First-principles data

crystal & system & theory & remark & binding energy to a neighbouring Zr vacancy (positive if they attract) [eV] & activation energy of the vacancy hop relative to Zr's own (barrier difference less binding) [eV] \\
\hline
P_Zr in a-ZrB$_{2}$ & averaged over sites & DFT (r2SCAN) & not checked against measurements; a learned potential made the glass; some hops differ from the host atom's; sites were chosen for an easy hop of the host's atom & 0.32 & -1.06 \\